Task: estimate the MACE-MPA-0 (machine-learned potential) result for Hf2FeSi in Pmmn.
Answer: energy of formation -0.57 eV/atom

Q: What does HSE give for Ag3Pd5 in C2/m (C2/m order with 46% unlike pairs) (remark: doubtful: it includes the strain energy of another functional's geometry)?
A: The energy of formation is -0.08 eV/atom.

Q: What does rVV10 give for C2H12In2N2 in P21/c?
A: The energy of formation is 0.00 eV/atom.

Task: estimate the HSE result for Co4Al3Si in R3.
Answer: energy of formation -0.28 eV/atom

Task: estimate the MS2 result for ordered Cd0.25Hg0.75Te in Amm2 (remark: doubtful: it includes the strain energy of another functional's geometry).
Answer: energy of formation -0.22 eV/atom

Task: estimate the HSE result for MgNa2SnTe4 in I-4 (remark: doubtful: it relaxed to a cell whose proportions differ from the given one's by over 8%).
Answer: energy of formation -0.75 eV/atom

Task: estimate the PET-OMat-S (machine-learned potential) result for MnIr8 in I4/mmm.
Answer: energy of formation -0.07 eV/atom

Task: estimate the rVV10 result for BaIn2 in Imma (remark: doubtful: it includes the strain energy of another functional's geometry).
Answer: energy of formation -0.50 eV/atom

Task: estimate the rev-vdW-DF2 result for TaNbMoS6 in Cm.
Answer: energy of formation -1.08 eV/atom

Task: estimate the r2SCAN+D3(BJ) result for AlSeCl7 in P1.
Answer: energy of formation -1.09 eV/atom

Task: estimate the vdW-DF2 result for PdNiGe in P4/nmm.
Answer: energy of formation -0.27 eV/atom

Q: What does LDA give for Cu7Ag in Fm-3m (remark: doubtful: it includes the strain energy of another functional's geometry)?
A: The energy of formation is 0.09 eV/atom.

Q: What does LDA give for Cr5Cu in P4/mmm (remark: doubtful: it includes the strain energy of another functional's geometry)?
A: The energy of formation is 0.22 eV/atom.

Task: estimate the GGA-PBEsol result for ordered Sn0.5Si0.5O2 in Cmmm.
Answer: energy of formation -2.17 eV/atom

Q: What does HSE give for W2RuPt9 in P4/mmm?
A: The energy of formation is -0.07 eV/atom.

Task: estimate the PET-OMAD-S (machine-learned potential) result for BaLaCuS2Te in Cmcm.
Answer: energy of formation -1.54 eV/atom

Task: estimate the vdW-DF3-opt2 result for Rh2AuGe in Fm-3m.
Answer: energy of formation -0.12 eV/atom

Task: estimate the MACE-MPA-0 (machine-learned potential) result for tin monosulfide (SnS) in P63mc (remark: doubtful).
Answer: energy of formation -0.30 eV/atom
When SnS (Pnma) is measured, the formation enthalpy is -105 kJ/mol.

Q: What does SevenNet-0 (machine-learned potential) give for LaRh6Ge4 in P-6m2?
A: The energy of formation is -0.77 eV/atom.

Task: estimate the r²SCAN result for Ta5WSi8 in Amm2.
Answer: energy of formation -0.32 eV/atom

Q: What does MS0 give for La2PtAs2 in P63/mmc (remark: doubtful: it includes the strain energy of another functional's geometry)?
A: The energy of formation is -1.50 eV/atom.

Task: estimate the GGA-PBEsol result for Mg3ErTe4 in Cmmm.
Answer: energy of formation -1.00 eV/atom

Q: What does r2SCAN+D3(BJ) give for V3Se2Te4 in P3m1?
A: The energy of formation is -0.51 eV/atom.

Q: What does TM give for Pb3Zn2S2Te3 in Cm (remark: doubtful: it includes the strain energy of another functional's geometry)?
A: The energy of formation is -0.35 eV/atom.